First-principles data

At the a mean-field microkinetic model on rev-vdW-DF2 (worse than guessing on published processes) level, thermal ALD of TiSi2 on Si-terminated C54-TiSi2(111) from TiCpCl3, then SiHCl3, then H2 (doses: 10 Pa for 2 s then 100 Pa for 10 s then 100 Pa for 10 s, with 5 s purges) (remark: this model missed its lab check; the model has no sink for the precursor's carbon, so any that stays limits growth; saturation is unsure, as dense layers rebuild the surface; no growth of TiSi2, with solid TiCl3 favoured; that may be false, as this functional puts deposition too far uphill; the amount may depend on the film's assumed reach) shows a net GPC (Si, 100 °C) of 0.00 atoms/nm² and a net GPC (Ti, 100 °C) of 0.00 atoms/nm². At the a mean-field microkinetic model on optB88-vdW//rev-vdW-DF2 (worse than guessing on published processes) level, WCl5/SiH3N(CH3)2 thermal ALD of WSi2 (WCl5 dosed first) on Si-terminated t-WSi2(112) (t = tetragonal) (doses: 10 Pa for 2 s then 100 Pa for 10 s, with 5 s purges) (remark: this model missed its lab check; some by-products' volatility is assumed; saturation is unsure, as dense layers rebuild the surface; self-limited growth; the amount may depend on the film's assumed reach) shows a net GPC (Si, 300 °C) of 10 atoms/nm² and a net GPC (W, 300 °C) of 5.2 atoms/nm². According to a mean-field microkinetic model on optB88-vdW//rev-vdW-DF2 (worse than guessing on published processes), Ta(CH3)3Cl2/SiH3N(CH3)2 thermal ALD of TaSi2 (Ta(CH3)3Cl2 dosed first) on Si-terminated TaSi2(10-12) (doses: 10 Pa for 2 s then 100 Pa for 10 s, with 5 s purges) (remark: this model missed its lab check; the model has no sink for the precursor's carbon, so any that stays limits growth; saturation is unsure, as dense layers rebuild the surface; no growth of TaSi2, with solid C favoured; that may be false, as this functional puts deposition too far uphill; not yet steady) has a net GPC (Si, 100 °C) of 0.026 atoms/nm² and a net GPC (Ta, 100 °C) of 0.00 atoms/nm².